First-principles data

crystal; system; method; remark; result
amorphous oxide with a metal composition of In:Ga:Zn = 2:3:1; "Ga atom (bonded to 4 O; 3.95 Å from the defect) at an O vacancy holding one H (charge -1; as H on metal; the missing O was bonded to 1 In, 1 Ga and 1 Zn; nearest metals In at 1.8 Å, Zn at 2.1 Å, Ga at 2.3 Å, In at 3.2 Å and In at 3.3 Å)"; LAK on r2SCAN geometries; "such values missed their lab check; a learned potential made the glass; it may ionize in a larger cell; metals trap two of the electrons, and in HSE06 such forms are almost never as stable as charge +1; includes a lasting rearrangement of the glass"; ⁷¹Ga quadrupolar coupling constant C_Q 20.1 MHz
amorphous Ga-Zn oxide (Ga:Zn = 2:1); "Ga atom (bonded to 4 O; 3.20 Å from the defect) at an O vacancy with two H 3.4 and 5.8 Å away (charge +2; as one H on metal and a hydroxyl; the missing O was bonded to 2 Ga and 1 Zn; the metals nearest to the vacant site are Ga at 1.7 Å, Ga at 2.0 Å, Zn at 2.2 Å, Ga at 3.3 Å and Zn at 3.4 Å)"; LAK on r2SCAN geometries; "such values missed their lab check; a learned potential made the glass; includes a lasting rearrangement of the glass"; ⁷¹Ga quadrupolar coupling constant C_Q 8.5 MHz
amorphous Ga2O3; "Ga atom (neighbours O at 1.89, 1.94, 1.94 and 1.97 Å; H at 1.65 Å; nearest metal Ga at 2.79 Å; 1.65 Å from the defect) at interstitial H (charge -1; as H on metal; nearest metals Ga at 1.7 Å, Ga at 1.8 Å, Ga at 2.6 Å, Ga at 2.9 Å and Ga at 3.2 Å)"; LAK on r2SCAN geometries; "such values missed their lab check; a learned potential made the glass; usually not the lowest form at this charge"; "⁷¹Ga quadrupolar coupling constant C_Q 15.9 MHz; asymmetry parameter η of the electric field gradient tensor 0.83"
amorphous Ga-Zn oxide (Ga:Zn = 1:1); "Ga atom (bonded to 4 O; to 5 O without the defect; 3.83 Å from the defect) at interstitial H (charge -1; as a hydroxyl; nearest metals Ga at 2.4 Å, Zn at 2.5 Å, Zn at 2.5 Å, Ga at 2.8 Å and Ga at 3.0 Å)"; HSE06 on r2SCAN geometries; "such values missed their lab check; a learned potential made the glass; metals trap two of the electrons; the sign means little, as η is near 1"; ⁷¹Ga quadrupolar coupling constant C_Q 16.9 MHz
amorphous oxide with a metal composition of In:Ga:Zn = 1:3:2; "Ga atom (bonded to 4 O; 2.43 Å from the defect) at an O vacancy with one H 3.8 Å away (charge -1; as H on metal; the missing O was bonded to 3 Ga; the metals nearest to the vacant site are Ga at 1.4 Å, In at 2.1 Å, Zn at 2.4 Å, Ga at 3.3 Å and Ga at 3.4 Å)"; LAK on r2SCAN geometries; "such values missed their lab check; a learned potential made the glass; metals trap two of the electrons, and in HSE06 such forms are almost never as stable as charge +1; the sign means little, as η is near 1"; ⁷¹Ga quadrupolar coupling constant C_Q 21.0 MHz
amorphous gallium zinc oxide with an atomic Ga:Zn ratio of 5:1; "Ga atom (bonded to 4 O; 3.03 Å from the defect) at an O vacancy holding one H (charge +1; as H on metal; the missing O was bonded to 3 Ga; nearest metals Ga at 1.8 Å, Ga at 1.8 Å, Ga at 2.0 Å, Zn at 2.9 Å and Ga at 3.0 Å)"; LAK on r2SCAN geometries; "such values missed their lab check; a learned potential made the glass"; ⁷¹Ga quadrupolar coupling constant C_Q 18.6 MHz
amorphous In-Ga-Zn oxide (In:Ga:Zn = 3:1:1); "Ga atom (bonded to 5 O; 3.94 Å from the defect) at an O vacancy holding one H (charge -1; as H on metal; the missing O was bonded to 2 In and 2 Zn; nearest metals Zn at 1.9 Å, In at 2.2 Å, In at 2.3 Å, Zn at 2.3 Å and Zn at 3.0 Å)"; LAK on r2SCAN geometries; "such values missed their lab check; a learned potential made the glass; it may ionize in a larger cell; metals trap two of the electrons, and in HSE06 such forms are almost never as stable as charge +1"; ⁷¹Ga quadrupolar coupling constant C_Q 14.1 MHz
amorphous oxide with a metal composition of In:Ga:Zn = 1:4:1; "Ga atom (neighbours O at 1.83, 1.90, 1.94, 1.99 and 2.05 Å; nearest metal Ga at 2.89 Å; 2.41 Å from the defect) at interstitial H (charge +1; as a hydroxyl; nearest metals Ga at 2.4 Å, Ga at 2.4 Å, Ga at 2.8 Å, Zn at 3.0 Å and Ga at 3.1 Å)"; r²SCAN; "such values missed their lab check; a learned potential made the glass"; "⁷¹Ga quadrupolar coupling constant C_Q 21.7 MHz; asymmetry parameter η of the electric field gradient tensor 0.59"
amorphous indium gallium oxide with an atomic In:Ga ratio of 1:1; "Ga atom (bonded to 4 O; 3.81 Å from the defect) at an O vacancy holding one H (charge -1; as H on metal; the missing O was bonded to 1 In and 2 Ga; nearest metals Ga at 1.7 Å, In at 2.0 Å, Ga at 3.0 Å, Ga at 3.5 Å and Ga at 3.5 Å)"; r²SCAN; "such values missed their lab check; a learned potential made the glass; it may ionize in a larger cell; metals trap two of the electrons, and in HSE06 such forms are almost never as stable as charge +1; includes a lasting rearrangement of the glass"; "⁷¹Ga quadrupolar coupling constant C_Q -22.7 MHz; asymmetry parameter η of the electric field gradient tensor 0.65"
amorphous In-Ga-Zn oxide (In:Ga:Zn = 10:1:1); Ga atom (bonded to 4 O at 1.82 to 1.87 Å), defect-free, quenched sample 7; r²SCAN; "such values missed their lab check; a learned potential made the glass"; "⁷¹Ga quadrupolar coupling constant C_Q -10.8 MHz; asymmetry parameter η of the electric field gradient tensor 0.60"
amorphous In-Ga oxide (In:Ga = 1:5); "Ga atom (bonded to 5 O; 3.86 Å from the defect) at an O vacancy holding one H (charge +1; as H on metal; the missing O was bonded to 1 In and 2 Ga; nearest metals Ga at 1.7 Å, In at 2.2 Å, Ga at 2.8 Å, Ga at 3.0 Å and Ga at 3.3 Å)"; HSE06 on r2SCAN geometries; "such values missed their lab check; a learned potential made the glass; includes a lasting rearrangement of the glass; the sign means little, as η is near 1"; ⁷¹Ga quadrupolar coupling constant C_Q 10.8 MHz
amorphous In-Ga oxide (In:Ga = 1:2); "Ga atom (bonded to 4 O; 3.63 Å from the defect) at an O vacancy holding one H (charge +1; as H on metal; the missing O was bonded to 1 In and 2 Ga; nearest metals Ga at 1.9 Å, In at 2.3 Å, Ga at 2.5 Å, Ga at 2.8 Å and Ga at 3.5 Å)"; r²SCAN; "such values missed their lab check; a learned potential made the glass"; "⁷¹Ga quadrupolar coupling constant C_Q -16.9 MHz; asymmetry parameter η of the electric field gradient tensor 0.63"
amorphous gallium zinc oxide with an atomic Ga:Zn ratio of 1:5; "Ga atom (bonded to 4 O; 3.20 Å from the defect) at interstitial H (charge +1; as a hydroxyl; nearest metals Ga at 2.4 Å, Zn at 2.4 Å, Zn at 2.5 Å, Ga at 2.6 Å and Zn at 2.7 Å)"; LAK on r2SCAN geometries; "such values missed their lab check; a learned potential made the glass"; ⁷¹Ga quadrupolar coupling constant C_Q -14.3 MHz
amorphous indium gallium oxide with an atomic In:Ga ratio of 2:1; "Ga atom (neighbours O at 1.81, 1.86, 1.92 and 1.97 Å; nearest metal Ga at 2.85 Å; 3.72 Å from the defect) at an O vacancy (charge +2; the missing O was bonded to 2 In and 1 Ga; nearest metals Ga at 2.0 Å, In at 2.3 Å, In at 2.5 Å, Ga at 2.7 Å and In at 3.0 Å)"; HSE06 on r2SCAN geometries; "such values missed their lab check; a learned potential made the glass"; "⁷¹Ga quadrupolar coupling constant C_Q -26.8 MHz; asymmetry parameter η of the electric field gradient tensor 0.79"
amorphous In-Ga-Zn oxide (In:Ga:Zn = 2:1:1); "Ga atom (bonded to 4 O; 2.45 Å from the defect) at interstitial H (charge +1; as a hydroxyl; nearest metals Ga at 2.4 Å, Ga at 2.6 Å, Ga at 2.8 Å, In at 3.1 Å and Zn at 3.1 Å)"; r²SCAN; "such values missed their lab check; a learned potential made the glass"; "⁷¹Ga quadrupolar coupling constant C_Q -24.7 MHz; asymmetry parameter η of the electric field gradient tensor 0.20"
glassy InGaZnO4; "Ga atom (bonded to 5 O; 3.64 Å from the defect) at an O vacancy holding one H (charge -1; as H on metal; the missing O was bonded to 1 In, 2 Ga and 1 Zn; nearest metals Zn at 1.9 Å, Ga at 1.9 Å, In at 2.5 Å, Ga at 2.9 Å and Ga at 3.1 Å)"; HSE06 on r2SCAN geometries; "such values missed their lab check; a learned potential made the glass; it may ionize in a larger cell; metals trap two of the electrons, and in HSE06 such forms are almost never as stable as charge +1; includes a lasting rearrangement of the glass"; ⁷¹Ga quadrupolar coupling constant C_Q -6.2 MHz